Computed values

| crystal | case | theory | remark | shift in electron barrier height (positive if the EWF increases) [eV] |
|---|---|---|---|---|
| F_O in an amorphous-HfO2 stack between TiN(001) electrodes carrying 5.2×10¹⁴ additional O per cm² | distance to the outermost electrode plane 1.9 Å, interface 1, neighbours: 1 Hf, 1 Ti, sheet density 8.6×10¹³ cm⁻² | LAK | one site in one model; only its sign was checked against measurements | -0.10 |